| formula | symmetry | theory | volume [Å³ per atom] |
|---|---|---|---|
| Sn2GeSi | C2/m | PET-OMat-S (machine-learned potential) | 28.5 |
| Hf1 O4 Zr1 | P2_1 | MACE-MPA-0+D3(BJ) (machine-learned potential) | 11.8 |